{"formula": "bimolecular oxidative-addition reaction between IrCl₃(g) and H₂(g) producing IrH₂Cl₃(g)", "xc": "transition-state theory with Eckart tunneling on r2SCAN-D4//ωB97X-D3(BJ)", "remark": "the same calculation in ωB97M-V missed its lab check on rates; a lower saddle may exist; needs a change of spin, so may be far slower; overstated, as the saddle lies below the reactants; may be far slower at low pressure; strong spin-orbit coupling is left out", "log10(k_∞/cm³ molecule⁻¹ s⁻¹) at 100 °C on the triplet surface": -8.8, "log10(k_∞/cm³ molecule⁻¹ s⁻¹) at 200 °C on the triplet surface": -8.8, "log10(k_∞/cm³ molecule⁻¹ s⁻¹) at 300 °C on the triplet surface": -8.8, "log10(k_∞/cm³ molecule⁻¹ s⁻¹) at 400 °C on the triplet surface": -8.9}
{"formula": "the gas-phase ligand exchange WCl5 + SiH2I2 → WCl4I + SiH2ClI", "xc": "transition-state theory with Eckart tunneling on r2SCAN-D4//ωB97X-D3(BJ)", "remark": "not checked against measurements; strong spin-orbit coupling is left out", "common logarithm of the high-pressure limiting rate coefficient in cm³ molecule⁻¹ s⁻¹ at 100 °C": -23.1, "common logarithm of the high-pressure limiting rate coefficient in cm³ molecule⁻¹ s⁻¹ at 200 °C": -21.5, "common logarithm of the high-pressure limiting rate coefficient in cm³ molecule⁻¹ s⁻¹ at 300 °C": -20.4, "common logarithm of the high-pressure limiting rate coefficient in cm³ molecule⁻¹ s⁻¹ at 400 °C": -19.6}
{"formula": "gas-phase oxidative addition Ir(EtCp) + CH3OH → IrH(CH3O)(EtCp)", "xc": "transition-state theory with Eckart tunneling on PBE0-D3(BJ)//ωB97X-D3(BJ)", "remark": "the same calculation in ωB97M-V missed its lab check on rates; needs a change of spin, so may be far slower; overstated, as the saddle lies below the reactants; may be far slower at low pressure; strong spin-orbit coupling is left out", "singlet-channel log₁₀[k_∞(100 °C)/(cm³ molecule⁻¹ s⁻¹)]": -9.4, "singlet-channel log₁₀[k_∞(200 °C)/(cm³ molecule⁻¹ s⁻¹)]": -9.4, "singlet-channel log₁₀[k_∞(300 °C)/(cm³ molecule⁻¹ s⁻¹)]": -9.6, "singlet-channel log₁₀[k_∞(400 °C)/(cm³ molecule⁻¹ s⁻¹)]": -10.3}
{"formula": "the gas-phase silylation ScCl3 + Si2H6 → Sc(SiH3)Cl2 + SiH3Cl", "xc": "transition-state theory with Eckart tunneling on CCSD(T)//ωB97X-D3(BJ)", "remark": "not checked against measurements; its basis overbinds saddles with such heavy atoms, so the barrier is probably too low", "common logarithm of the high-pressure limiting rate coefficient in cm³ molecule⁻¹ s⁻¹ at 100 °C": -28.4, "common logarithm of the high-pressure limiting rate coefficient in cm³ molecule⁻¹ s⁻¹ at 200 °C": -25.3, "common logarithm of the high-pressure limiting rate coefficient in cm³ molecule⁻¹ s⁻¹ at 300 °C": -23.4, "common logarithm of the high-pressure limiting rate coefficient in cm³ molecule⁻¹ s⁻¹ at 400 °C": -22.0}
{"formula": "gas-phase reaction MoH2Cp2 + SiF(OSiH3)3 → MoHCp2F + SiH(OSiH3)3", "case": "second reactant: a molecular model of a fluoride; surface modeled: silica", "xc": "transition-state theory with Eckart tunneling on PBE0-D3(BJ)//ωB97X-D3(BJ)", "remark": "not checked against measurements", "common logarithm of the high-pressure limiting rate coefficient in cm³ molecule⁻¹ s⁻¹ at 100 °C": -41.9, "common logarithm of the high-pressure limiting rate coefficient in cm³ molecule⁻¹ s⁻¹ at 200 °C": -36.5, "common logarithm of the high-pressure limiting rate coefficient in cm³ molecule⁻¹ s⁻¹ at 300 °C": -33.0, "common logarithm of the high-pressure limiting rate coefficient in cm³ molecule⁻¹ s⁻¹ at 400 °C": -30.5}
{"formula": "the gas-phase oxidative addition Co(CH2CHCH2)(CO)2 + SiH4 → CoH(CH2CHCH2)(SiH3)(CO)2", "xc": "transition-state theory with Eckart tunneling on PW6B95-D3(BJ)//ωB97X-D3(BJ)", "remark": "the same calculation in ωB97M-V missed its lab check on rates; part of the path wasn't followed, so the barrier may be higher; overstated, as the saddle lies below the reactants; may be far slower at low pressure", "common logarithm of the high-pressure limiting rate coefficient in cm³ molecule⁻¹ s⁻¹ at 100 °C": -14.5, "common logarithm of the high-pressure limiting rate coefficient in cm³ molecule⁻¹ s⁻¹ at 200 °C": -14.3, "common logarithm of the high-pressure limiting rate coefficient in cm³ molecule⁻¹ s⁻¹ at 300 °C": -14.2, "common logarithm of the high-pressure limiting rate coefficient in cm³ molecule⁻¹ s⁻¹ at 400 °C": -14.0}
{"formula": "gas-phase protolysis MoH2Cp2 + HI → MoH2CpI + CpH", "xc": "transition-state theory with Eckart tunneling on PBE0-D3(BJ)//ωB97X-D3(BJ)", "remark": "the same calculation in ωB97M-V missed its lab check on rates", "common logarithm of the high-pressure limiting rate coefficient in cm³ molecule⁻¹ s⁻¹ at 100 °C": -24.8, "common logarithm of the high-pressure limiting rate coefficient in cm³ molecule⁻¹ s⁻¹ at 200 °C": -21.8, "common logarithm of the high-pressure limiting rate coefficient in cm³ molecule⁻¹ s⁻¹ at 300 °C": -20.3, "common logarithm of the high-pressure limiting rate coefficient in cm³ molecule⁻¹ s⁻¹ at 400 °C": -19.2}
{"formula": "the gas-phase oxygen transfer RhCl3 + N2O → RhOCl3 + N2", "xc": "transition-state theory with Eckart tunneling on r2SCAN-D4//ωB97X-D3(BJ)", "remark": "the same calculation in ωB97M-V missed its lab check on rates; a ground state's spin is unsure", "common logarithm of the high-pressure limiting rate coefficient in cm³ molecule⁻¹ s⁻¹ at 100 °C": -21.5, "common logarithm of the high-pressure limiting rate coefficient in cm³ molecule⁻¹ s⁻¹ at 200 °C": -19.6, "common logarithm of the high-pressure limiting rate coefficient in cm³ molecule⁻¹ s⁻¹ at 300 °C": -18.3, "common logarithm of the high-pressure limiting rate coefficient in cm³ molecule⁻¹ s⁻¹ at 400 °C": -17.4}
{"formula": "gas-phase ligand exchange Ir(EtCp)(chd) + AlCl3 → Ir(chd)Cl + Al(EtCp)Cl2", "case": "chd: 1,3-cyclohexadiene", "xc": "transition-state theory with Eckart tunneling on r2SCAN-D4//ωB97X-D3(BJ)", "remark": "not checked against measurements; in ωB97M-V at 300 °C it's limited by the products' separation, so only an upper bound", "common logarithm of the high-pressure limiting rate coefficient in cm³ molecule⁻¹ s⁻¹ at 100 °C": -27.3, "common logarithm of the high-pressure limiting rate coefficient in cm³ molecule⁻¹ s⁻¹ at 200 °C": -23.2, "common logarithm of the high-pressure limiting rate coefficient in cm³ molecule⁻¹ s⁻¹ at 300 °C": -20.6, "common logarithm of the high-pressure limiting rate coefficient in cm³ molecule⁻¹ s⁻¹ at 400 °C": -18.7}
{"formula": "gas-phase protolysis MoO2Cl2 + HN(CH3)2 → MoO2(N(CH3)2)Cl + HCl", "xc": "transition-state theory with Eckart tunneling on ωB97M-V//ωB97X-D3(BJ)", "remark": "this method missed its lab check on rates", "common logarithm of the high-pressure limiting rate coefficient in cm³ molecule⁻¹ s⁻¹ at 100 °C": -20.3, "common logarithm of the high-pressure limiting rate coefficient in cm³ molecule⁻¹ s⁻¹ at 200 °C": -19.1, "common logarithm of the high-pressure limiting rate coefficient in cm³ molecule⁻¹ s⁻¹ at 300 °C": -18.3, "common logarithm of the high-pressure limiting rate coefficient in cm³ molecule⁻¹ s⁻¹ at 400 °C": -17.6}
{"formula": "gas-phase protolysis WOCl4 + (CH3)3CNH2 → WO((CH3)3CNH)Cl3 + HCl", "xc": "transition-state theory with Eckart tunneling on ωB97M-V//ωB97X-D3(BJ)", "remark": "this method missed its lab check on rates", "common logarithm of the high-pressure limiting rate coefficient in cm³ molecule⁻¹ s⁻¹ at 100 °C": -19.0, "common logarithm of the high-pressure limiting rate coefficient in cm³ molecule⁻¹ s⁻¹ at 200 °C": -18.2, "common logarithm of the high-pressure limiting rate coefficient in cm³ molecule⁻¹ s⁻¹ at 300 °C": -17.7, "common logarithm of the high-pressure limiting rate coefficient in cm³ molecule⁻¹ s⁻¹ at 400 °C": -17.3}
{"formula": "the gas-phase ligand exchange TiCpCl3 + Al(CH3)3 → Ti(CH3)CpCl2 + Al(CH3)2Cl", "xc": "transition-state theory with Eckart tunneling on r2SCAN-D4//ωB97X-D3(BJ)", "remark": "not checked against measurements; overstated, as the saddle lies below the reactants", "common logarithm of the high-pressure limiting rate coefficient in cm³ molecule⁻¹ s⁻¹ at 100 °C": -18.4, "common logarithm of the high-pressure limiting rate coefficient in cm³ molecule⁻¹ s⁻¹ at 200 °C": -18.0, "common logarithm of the high-pressure limiting rate coefficient in cm³ molecule⁻¹ s⁻¹ at 300 °C": -17.7, "common logarithm of the high-pressure limiting rate coefficient in cm³ molecule⁻¹ s⁻¹ at 400 °C": -17.5}